We ran r²SCAN+rVV10 on Cs2GaBr5 in I4mm and found that its electron effective mass for density of states calculations is 0.53 m₀, its effective density of states for electrons at room temperature is 9.8e+18 cm^-3, its CB1–CB2 separation is 1.92 eV, its hole mass is 2.2 m₀, its DOS effective mass m*_DOS (holes) is 3.3 m₀ and its 300 K effective density of valence-band states NV is 1.5e+20 cm^-3. When Li2PbMg3O6 in C2/m is calculated with r²SCAN, the electron effective mass for density of states calculations is 0.42 m₀, the effective density of states for electrons at room temperature is 6.8e+18 cm^-3, the CB1–CB2 separation is 4.96 eV, the hole mass is 2.4 m₀, the DOS effective mass m*_DOS (holes) is 5.1 m₀ and the 300 K effective density of valence-band states NV is 2.9e+20 cm^-3. We ran r²SCAN+rVV10 on Mg2AuGaSe4 in I-42m and found that its electron effective mass for density of states calculations is 0.15 m₀, its effective density of states for electrons at room temperature is 1.4e+18 cm^-3, its CB1–CB2 separation is 1.60 eV, its hole mass is 2.3 m₀, its DOS effective mass m*_DOS (holes) is 6.1 m₀ and its 300 K effective density of valence-band states NV is 3.8e+20 cm^-3. We ran r²SCAN on CuZn2WO6 in P21/c and found that its electron effective mass for density of states calculations is 9.6 m₀, its effective density of states for electrons at room temperature is 7.5e+20 cm^-3, its splitting between the lowest CB and the next like-spin CB is 0.00 eV, its hole mass is 9.2 m₀, its DOS effective mass m*_DOS (holes) is 13 m₀ and its 300 K effective density of valence-band states NV is 1.2e+21 cm^-3. We ran r²SCAN+rVV10 on K2Na2HgSb2 in R-3m and found that its electron effective mass for density of states calculations is 0.38 m₀, its effective density of states for electrons at room temperature is 5.8e+18 cm^-3, its CB1–CB2 separation is 1.11 eV, its hole mass is 2.8 m₀, its DOS effective mass m*_DOS (holes) is 4.3 m₀ and its 300 K effective density of valence-band states NV is 2.3e+20 cm^-3. When CsCrSnSe4 in Pm is calculated with r²SCAN+rVV10, the electron effective mass for density of states calculations is 0.90 m₀, the effective density of states for electrons at room temperature is 2.1e+19 cm^-3, the splitting between the lowest CB and the next like-spin CB is 1.11 eV, the hole mass is 1.0 m₀, the DOS effective mass m*_DOS (holes) is 3.6 m₀ and the 300 K effective density of valence-band states NV is 1.7e+20 cm^-3. When Ac2CuGaO6 in P4/mmm is calculated with r²SCAN, the electron effective mass for density of states calculations is 1.5 m₀, the effective density of states for electrons at room temperature is 4.8e+19 cm^-3, the splitting between the lowest CB and the next like-spin CB is 0.83 eV, the hole mass is 0.54 m₀, the DOS effective mass m*_DOS (holes) is 2.2 m₀ and the 300 K effective density of valence-band states NV is 8.1e+19 cm^-3. When NaCuCdF6 in P-31c is calculated with r²SCAN, the electron effective mass for density of states calculations is 23 m₀, the effective density of states for electrons at room temperature is 2.8e+21 cm^-3, the splitting between the lowest CB and the next like-spin CB is 0.00 eV, the energy offset to the CBM of the other spin channel is 3.32 eV, the hole mass is 24 m₀ and the DOS effective mass m*_DOS (holes) is 15 m₀. When CaHfV2O8 in I-4m2 is calculated with r²SCAN, the electron effective mass for density of states calculations is 1.0 m₀, the effective density of states for electrons at room temperature is 2.6e+19 cm^-3, the CB1–CB2 separation is 0.63 eV, the hole mass is 4.7 m₀, the DOS effective mass m*_DOS (holes) is 6.9 m₀ and the 300 K effective density of valence-band states NV is 4.6e+20 cm^-3. We ran r²SCAN+U on FeAmO3 in Pnma and found that its electron effective mass for density of states calculations is 7.9 m₀, its effective density of states for electrons at room temperature is 5.5e+20 cm^-3, its splitting between the lowest CB and the next like-spin CB is 0.00 eV, its energy offset to the CBM of the other spin channel is 0.92 eV, its hole mass is 3.1 m₀ and its DOS effective mass m*_DOS (holes) is 1.9 m₀. When Cs2HgTe2 in I4/mmm is calculated with r²SCAN+rVV10, the electron effective mass for density of states calculations is 0.53 m₀, the effective density of states for electrons at room temperature is 9.6e+18 cm^-3, the CB1–CB2 separation is 1.62 eV, the hole mass is 1.4 m₀, the DOS effective mass m*_DOS (holes) is 2.5 m₀ and the 300 K effective density of valence-band states NV is 1e+20 cm^-3. We ran r²SCAN on KHoCr2O8 in P-3m1 and found that its electron effective mass for density of states calculations is 4.4 m₀, its effective density of states for electrons at room temperature is 2.3e+20 cm^-3, its CB1–CB2 separation is 0.00 eV, its hole mass is 3.2 m₀, its DOS effective mass m*_DOS (holes) is 5.2 m₀ and its 300 K effective density of valence-band states NV is 3e+20 cm^-3. We ran r²SCAN+U on Ho5V2O12 in P-1 and found that its electron effective mass for density of states calculations is 25 m₀, its effective density of states for electrons at room temperature is 3.2e+21 cm^-3, its splitting between the lowest CB and the next like-spin CB is 0.30 eV, its hole mass is 8.8 m₀, its DOS effective mass m*_DOS (holes) is 11 m₀ and its 300 K effective density of valence-band states NV is 9.7e+20 cm^-3. When neodymium(III) formate in R3m is calculated with r²SCAN, the electron effective mass for density of states calculations is 2.1 m₀, the effective density of states for electrons at room temperature is 7.7e+19 cm^-3, the CB1–CB2 separation is 0.00 eV, the hole mass is 2.3 m₀, the DOS effective mass m*_DOS (holes) is 17 m₀ and the 300 K effective density of valence-band states NV is 1.8e+21 cm^-3. We ran r²SCAN+rVV10 on Cs4SrSn3Br12 in Im-3m and found that its electron effective mass for density of states calculations is 1.5 m₀, its effective density of states for electrons at room temperature is 4.8e+19 cm^-3, its CB1–CB2 separation is 0.00 eV, its hole mass is 0.23 m₀, its DOS effective mass m*_DOS (holes) is 0.22 m₀ and its 300 K effective density of valence-band states NV is 2.5e+18 cm^-3. When La3WO6(BO3) in P63 is calculated with r²SCAN, the electron effective mass for density of states calculations is 5.0 m₀, the effective density of states for electrons at room temperature is 2.8e+20 cm^-3, the CB1–CB2 separation is 0.06 eV, the hole mass is 9.4 m₀, the DOS effective mass m*_DOS (holes) is 17 m₀ and the 300 K effective density of valence-band states NV is 1.8e+21 cm^-3. We ran r²SCAN+rVV10 on LaYH2Cl4 in P-6m2 and found that its electron effective mass for density of states calculations is 4.4 m₀, its effective density of states for electrons at room temperature is 2.3e+20 cm^-3, its CB1–CB2 separation is 0.14 eV, its hole mass is 4.8 m₀, its DOS effective mass m*_DOS (holes) is 9.5 m₀ and its 300 K effective density of valence-band states NV is 7.4e+20 cm^-3. We ran r²SCAN+U on Fr3FeF6 in Fm-3m and found that its electron effective mass for density of states calculations is 38 m₀, its effective density of states for electrons at room temperature is 5.8e+21 cm^-3, its splitting between the lowest CB and the next like-spin CB is 0.00 eV, its DOS effective mass m*_DOS (holes) is 32 m₀, its 300 K effective density of valence-band states NV is 4.5e+21 cm^-3 and its valence-band separation Ev1 − Ev2 within the VBM spin channel is 0.00 eV. When NaCaTiCl6 in C2/c is calculated with r²SCAN+U+rVV10, the electron effective mass for density of states calculations is 7.3 m₀, the effective density of states for electrons at room temperature is 4.9e+20 cm^-3, the splitting between the lowest CB and the next like-spin CB is 0.00 eV, the energy offset to the CBM of the other spin channel is 0.63 eV, the hole mass is 10 m₀ and the DOS effective mass m*_DOS (holes) is 5.6 m₀. When C16H18N4S2 in P21/c is calculated with r²SCAN+rVV10, the electron effective mass for density of states calculations is 9.1 m₀, the effective density of states for electrons at room temperature is 6.9e+20 cm^-3, the CB1–CB2 separation is 0.00 eV, the DOS effective mass m*_DOS (holes) is 23 m₀, the 300 K effective density of valence-band states NV is 2.8e+21 cm^-3 and the splitting of the top two valence bands is 0.00 eV. We ran r²SCAN+U on MnP2O7 in P21/c and found that its electron effective mass for density of states calculations is 1.3 m₀, its effective density of states for electrons at room temperature is 3.9e+19 cm^-3, its splitting between the lowest CB and the next like-spin CB is 0.14 eV, its energy offset to the CBM of the other spin channel is 0.06 eV, its hole mass is 5.9 m₀ and its DOS effective mass m*_DOS (holes) is 6.0 m₀. We ran r²SCAN+rVV10 on SrBi3O4I3 in I4mm and found that its electron effective mass for density of states calculations is 0.47 m₀, its effective density of states for electrons at room temperature is 8e+18 cm^-3, its CB1–CB2 separation is 0.70 eV, its hole mass is 1.0 m₀, its DOS effective mass m*_DOS (holes) is 4.7 m₀ and its 300 K effective density of valence-band states NV is 2.5e+20 cm^-3. We ran r²SCAN+rVV10 on TlZnBr3 in P1 and found that its electron effective mass for density of states calculations is 1.0 m₀, its effective density of states for electrons at room temperature is 2.6e+19 cm^-3, its CB1–CB2 separation is 0.06 eV, its hole mass is 3.0 m₀, its DOS effective mass m*_DOS (holes) is 5.1 m₀ and its 300 K effective density of valence-band states NV is 2.9e+20 cm^-3. When InGa3As4 in P-43m is calculated with r²SCAN+rVV10, the electron effective mass for density of states calculations is 0.045 m₀, the effective density of states for electrons at room temperature is 2.4e+17 cm^-3, the CB1–CB2 separation is 1.02 eV, the hole mass is 0.41 m₀, the DOS effective mass m*_DOS (holes) is 1.4 m₀ and the 300 K effective density of valence-band states NV is 4.1e+19 cm^-3. When NaSrYH6 in P3 is calculated with r²SCAN, the electron effective mass for density of states calculations is 1.6 m₀, the effective density of states for electrons at room temperature is 5.1e+19 cm^-3, the CB1–CB2 separation is 0.81 eV, the hole mass is 2.0 m₀, the DOS effective mass m*_DOS (holes) is 4.3 m₀ and the 300 K effective density of valence-band states NV is 2.2e+20 cm^-3. When C6H5F in P43212 is calculated with r²SCAN+rVV10, the electron effective mass for density of states calculations is 8.5 m₀, the effective density of states for electrons at room temperature is 6.3e+20 cm^-3, the CB1–CB2 separation is 0.00 eV, the hole mass is 4.9 m₀, the DOS effective mass m*_DOS (holes) is 9.9 m₀ and the 300 K effective density of valence-band states NV is 7.8e+20 cm^-3. We ran r²SCAN on AcScO2S in P4mm and found that its electron effective mass for density of states calculations is 1.8 m₀, its effective density of states for electrons at room temperature is 6.2e+19 cm^-3, its CB1–CB2 separation is 0.62 eV, its hole mass is 1.2 m₀, its DOS effective mass m*_DOS (holes) is 2.2 m₀ and its 300 K effective density of valence-band states NV is 7.9e+19 cm^-3. When Li8HfO6 in R-3 is calculated with r²SCAN, the electron effective mass for density of states calculations is 7.4 m₀, the effective density of states for electrons at room temperature is 5.1e+20 cm^-3, the CB1–CB2 separation is 0.14 eV, the hole mass is 2.7 m₀, the DOS effective mass m*_DOS (holes) is 3.7 m₀ and the 300 K effective density of valence-band states NV is 1.8e+20 cm^-3. When Fr3KTe2 in P-4m2 is calculated with r²SCAN+rVV10, the electron effective mass for density of states calculations is 0.29 m₀, the effective density of states for electrons at room temperature is 3.9e+18 cm^-3, the CB1–CB2 separation is 0.92 eV, the hole mass is 2.0 m₀, the DOS effective mass m*_DOS (holes) is 2.0 m₀ and the 300 K effective density of valence-band states NV is 6.8e+19 cm^-3. When BiAuO2 in R-3m is calculated with r²SCAN, the electron effective mass for density of states calculations is 0.45 m₀, the effective density of states for electrons at room temperature is 7.6e+18 cm^-3, the CB1–CB2 separation is 3.21 eV, the hole mass is 1.2 m₀, the DOS effective mass m*_DOS (holes) is 5.6 m₀ and the 300 K effective density of valence-band states NV is 3.3e+20 cm^-3. When KOsBr6 in R-3m is calculated with r²SCAN+rVV10, the electron effective mass for density of states calculations is 5.4 m₀, the effective density of states for electrons at room temperature is 3.1e+20 cm^-3, the splitting between the lowest CB and the next like-spin CB is 0.06 eV, the hole mass is 1.3 m₀, the DOS effective mass m*_DOS (holes) is 1.4 m₀ and the 300 K effective density of valence-band states NV is 4.1e+19 cm^-3. We ran r²SCAN+rVV10 on C12H11NO6 in P-1 and found that its electron effective mass for density of states calculations is 8.0 m₀, its effective density of states for electrons at room temperature is 5.7e+20 cm^-3, its CB1–CB2 separation is 0.03 eV, its hole mass is 13 m₀, its DOS effective mass m*_DOS (holes) is 10 m₀ and its 300 K effective density of valence-band states NV is 8e+20 cm^-3.